crystal & symmetry & system & functional & remark & result & expt. \\
\hline
CoAsS & Pmn2$_{1}$ & starting from the P21 structure & DFT (r2SCAN) & - & crystallographic density D$_{x}$ 6.261 g/cm³; average nearest-neighbour interatomic distance 2.267 Å; unit cell dimension a 3.464 Å; length of lattice vector b 4.583 Å; lattice parameter c 5.543 Å; closest interatomic contact involving cobalt 2.244 Å & CoAsS (cobaltite, Pca21): density 6.33 g/cm³ (from specific gravity) \\
HgGeBi$_{2}$ & I-42d & - & DFT (PBEsol) & - & average DOS within approximately ±0.2 eV of the Fermi level 0.187 states/eV per atom & - \\
Rb3TaS4 & I-43m & on the lattice of Rb3TaSe4 & AM05 & - & average electron effective mass 0.91 m₀ & - \\
NiTa$_{2}$O$_{6}$ & P4$_{2}$/mnm & - & mBJ & - & net spin moment 0.22 μB per atom & - \\
TaCo2Al5 & I4/mmm & at 6 GPa & HISS+SOC & - & average DOS within approximately ±0.2 eV of the Fermi level 0.094 states/eV per atom & - \\
ordered Hf$_{0.25}$Zr$_{0.75}$CoPtIn & P-43m & - & mBEEF & - & average DOS within approximately ±0.4 eV of the Fermi level 0.248 states/eV per atom; spin polarization ratio near the Fermi energy 49.79 %; largest local magnetic moment (spin contribution) 1.789 μB & - \\
Tl$_{2}$AsBi & I-42d & -2.4% isotropic strain within the (110) plane & DFT (r2SCAN) & - & volume 34.7 A^3/atom & - \\
TaSn$_{2}$ & P6$_{2}$22 & - & DFT (r2SCAN) & - & E$_{f}$ 0.13 eV atom⁻¹ & - \\
Ge$_{3}$SeTe$_{2}$ & Pmmn & +1.2% [100] uniaxial strain & BEEF-vdW & - & calculated E$_{g}$ 0.63 eV & - \\
Cr3Si-type Ti$_{3}$Pt & - & - & TM & - & E$_{f}$ -0.61 eV atom⁻¹ & - \\
Pd2Pt6In & Imm2 & +2.25% biaxial strain in the (100) plane & hybrid DFT (HSE06) & - & volume 15.6 A^3/atom & - \\
Ti$_{2}$Nb$_{2}$NiAl$_{7}$ & Imm2 & - & PET-OMat-S (machine-learned potential) & - & volume 15.6 A^3/atom & - \\
Nd2MnIr4As3 & P-4m2 & - & PBEsol+SOC & - & average DOS within approximately ±0.2 eV of the Fermi level 1.587 states/eV per atom; largest local magnetic moment (spin contribution) 2.946 μB; largest absolute orbital contribution to an atom's magnetic moment 2.074 μB & - \\
Li$_{2}$AgAsSeS$_{3}$ & Cm & - & DFT (r2SCAN) & - & E$_{f}$ -0.67 eV atom⁻¹ & - \\
Co7GeSi6 & P4/mmm & - & vdW-DF2 & - & net spin moment 0.25 μB per atom & - \\
C$_{2}$HCl$_{5}$ & Pnma & +2.4% [001] uniaxial strain & HSE06+D3(BJ) & - & average electron effective mass 1.81 m₀ & - \\
NbSi7C8 & P3m1 & - & DFT (r2SCAN) & - & volume 10.8 A^3/atom & - \\
ordered Ga$_{0.5}$Al$_{0.5}$Sb & Pmm2 & - & DFT (PBEsol) & - & calculated E$_{g}$ 0.54 eV & - \\
η-TiNi$_{3}$ & - & - & HSE12s & - & calculated E$_{g}$ 0.00 eV & - \\
Y$_{2}$NiGe$_{6}$ & Amm2 & - & DFT (r2SCAN) & - & crystallographic density D$_{x}$ 6.494 g/cm³; average nearest-neighbour interatomic distance 2.526 Å; unit cell dimension a 4.040 Å; length of lattice vector b 3.980 Å; lattice parameter c 21.38 Å; avg. NN distance at the Ni site (5 neighbors) 2.327 Å & - \\
Sc$_{5}$SiS$_{4}$ & I4/m & - & DFT (r2SCAN) & - & volume 18.4 A^3/atom & - \\
Au$_{5}$In & R32 & - & PET-OMat-S (machine-learned potential) & - & modulus of rigidity (Hill average) 17.64 GPa; Hill-averaged Young's modulus 50.37 GPa; elastic stiffness c11 134.9 GPa; elastic stiffness c12 109.7 GPa; elastic stiffness c13 101.5 GPa; elastic stiffness c33 153.9 GPa & - \\
Mg$_{2}$PbS$_{3}$ & P-3m1 & - & B3PW91 & - & calculated E$_{g}$ 2.30 eV & - \\
MnFeZn2 & I4/mmm & at 3 GPa & HISS & - & average DOS within approximately ±0.2 eV of the Fermi level 0.265 states/eV per atom; spin polarization ratio near the Fermi energy -12.97 %; largest local magnetic moment (spin contribution) 4.216 μB & - \\
Ti3V2N4 & C2/m & at 12 GPa & DFT (r2SCAN) & - & longest V–neighbour distance in the first coordination sphere 2.067 Å; relative volume change -4.152 % & - \\
ordered Cd$_{0.2}$Hg$_{0.8}$Se & I-4 & - & r2SCAN+D4 & doubtful: it includes the strain energy of another functional's geometry & E$_{f}$ -0.33 eV atom⁻¹ & - \\
CClF$_{3}$ & Cmc2$_{1}$ & at 4 GPa & HSE06+D3 & - & calculated E$_{g}$ 8.80 eV & - \\
Mn4Co5 & I4/mmm & - & DFT (PBEsol) & - & volume 10.9 A^3/atom & - \\
Ba2CrNbO6 & Fm-3m & +1.6% uniaxial strain along [111], other dimensions held & DFT (PBEsol) & not the ground state & net spin moment 0.30 μB per atom & - \\
MgY$_{2}$SiN$_{4}$ & I-42m & - & DFT (r2SCAN) & - & crystallographic density D$_{x}$ 4.146 g/cm³; average nearest-neighbour interatomic distance 1.954 Å; unit cell dimension a 4.996 Å; lattice parameter c 9.184 Å; avg. NN distance at the Y site (4 neighbors) 2.233 Å & - \\
ordered Sr$_{0.8}$Ba$_{0.2}$S & I4/mmm & - & DFT (PBEsol) & - & softest optical mode frequency at q = 0 (negative if unstable) 45.41 cm⁻¹; ε$_{∞}$ (isotropic average) 4.899; static refractive index n(0) averaged over directions 2.213; optical birefringence (extraordinary minus ordinary) -0.001 & - \\
SiSe2 & Ibam & at 4 GPa & HSE06+D3 & - & calculated minimum direct band gap 2.706 eV; median energy of optical transitions 7.091 eV & - \\